Computed values

Mg2(difluoroterephthalate)(terephthalate)(tetrazine) / the DFT code (rVV10) / energy released on binding NF3 23.7 kJ mol⁻¹ / ρ 0.683 g/cc / maximum cavity diameter 9.27 Å / PLD 7.4 Å